Computed values

(101)-oriented alpha-cristobalite SiO2 with 4.9 Q3 Si-OH surface sites per nm², band of the Si-O stretch of OH bonded to Si (mixed with the motion of the slab's own bonds; the lower in wavenumber of 2 such; one mode per cell) at the reacting site before the step Al-O-H* + Hf(NMe2)4 → Al-O-Hf(NMe2)3* + HNMe2 (earlier: AlMe3 monomer binds at O-H and loses Me as CH4, then H2O replaces the grafted group's Me with OH, releasing CH4 (twice)), cell area 1.6 nm² | DFT (PBEsol) (remark: not checked against measurements) | infrared intensity (per cell, field normal to the surface): 11 km/mol
hydroxylated (-111) surface of monoclinic HfO2 with 2.3 terminal OH/nm² and 2.3 bridging OH/nm², band of the bend of OH bonded to two Hf (the higher in wavenumber of 2 such; one mode per cell) at the reacting site before the step OH* + MeSO3H → O3SMe* + H2O, cell area 1.3 nm² | DFT (PBEsol) (remark: not checked against measurements; rough, from few k-points) | infrared intensity (per cell, summed over both in-plane directions): 120 km/mol
Ru(0001) surface with a (2×2) overlayer of O in hcp hollows at 0.25 ML coverage, band of the antisymmetric deformation of CH3 bonded to Al and Ru (the higher in wavenumber of 2 such; one mode per cell) at the reacting site after the step AlMe3 → AlMe2* + Me*, cell area 1.0 nm² | rev-vdW-DF2 (remark: not checked against measurements; the product may have lower forms) | infrared intensity (per cell, field normal to the surface): 0.3 km/mol
bare Si(001) slab with the (2×1) reconstruction, band of the bend of SiH bonded to two Cl and Ge (the higher in wavenumber of 2 such; one mode per cell) at the reacting site after the step SiH2Cl2(g) → SiHCl2* + H* (at the two atoms of one dimer (bare Ge and bare Ge)), cell area 2.4 nm² | DFT (PBEsol) (remark: not checked against measurements; the product may have lower forms) | infrared intensity (per cell, field normal to the surface): 0.3 km/mol
β-Si3N4(0001) (NH2: 6.0 nm⁻², NH: 6.0 nm⁻²), band of the symmetric N-H stretch of weakly hydrogen-bonded NH2 bonded to Si (one mode per cell) at the reacting site after the step N-H* + RuCp2 → N-Ru(C5H5)* + CpH, cell area 1.5 nm² | HSE06-D3(BJ) (remark: not checked against measurements; the product may have lower forms) | infrared intensity (per cell, field normal to the surface): 19 km/mol
α-Al2O3(0001) surface without adsorbates, band of the Al-O stretch of O bonded to three Al and Hf (mixed with the antisymmetric Al-O stretch of O bonded to three Al and Hf; Hf-O stretch of O bonded to three Al and Hf; one mode per cell) at the reacting site after the step HfCl4 → HfCl3* + Cl*, cell area 1.4 nm² | DFT (PBEsol) (remark: not checked against measurements; other bonds also changed, which the equation doesn't show; the product may have lower forms) | infrared intensity (per cell, field normal to the surface): 65 km/mol
clean Mo(110), band of the skeletal bend at N bonded to two C and two Mo (mixed with the rock of CH3 bonded to N; symmetric Mo-N stretch of N bonded to two C and two Mo; one mode per cell) at the reacting site before the step NMe2* → NMe* + CH3* (earlier: NMe2 is adsorbed alone), cell area 1.1 nm² | rev-vdW-DF2 (remark: not checked against measurements) | infrared intensity (per cell, field normal to the surface): 0.0 km/mol
amorphous InGaZnO4 with 6.9 OH per nm², band of the Ga-O stretch of O bonded to Ga and Si (one mode per cell) at the reacting site after the step O-SiH3* + H2O → O-SiH2(OH)* + H2 (earlier: SiH3(NiPr2) binds at O-H and loses NiPr2 as HNiPr2), 1.2 nm² cell | DFT (PBEsol) (remark: not checked against measurements; one small patch, and a learned potential made the glass; the product may have lower forms) | infrared intensity (per cell, field normal to the surface): 1.3 km/mol